Crystal & Symmetry & System & observed & Functional & Remark & Electron affinity [eV] \\
\hline
stishovite (SiO2) & P4_2/mnm, tetragonal & (1 1 0) surface, film 11.9 angstroms in thickness & SiO2 (amorphous): electron affinity 0.9 eV (298 K) & PBE+D3 & - & 3.9 \\
CdAs & Pbca, orthorhombic & (0 0 1) surface, film 4.1 angstroms in thickness & - & PBE & - & 3.5 \\
cubic GeTe & Fm-3m, cubic & (1 0 0) surface, film 6.0 angstroms in thickness & GeTe (R3m): electron affinity 4.2 eV (2e+20 carriers per cm³, from Al-Al2O3-GeTe junction, tunnelling) & PBEsol & doubtful: the cells may differ in a second way, such as a distortion that only some of them made, so their differences needn't come from the stated change & 3.5 \\
Ge2CO2 & I-4m2, tetragonal & freestanding sheet, number of layers: 4 & - & PBE+D3(BJ) & - & 6.1 \\
3R-MoS2 & - & freestanding sheet, number of layers: 4 & MoS2 (P63/mmc): electron affinity 4 eV & PBE & doubtful & 4.5 \\
WMoS2Se2 & Cm, monoclinic & freestanding sheet, number of layers: 2 & - & optB88-vdW & doubtful & 4.2 \\
GeSb2Te4 & R3m, rhombohedral & freestanding sheet, 1L & - & LDA & doubtful & 5.0 \\
HfZrO4 & I41/a & (110) surface, 7.1 Å film & - & vdW-DF-C09 & - & 2.4 \\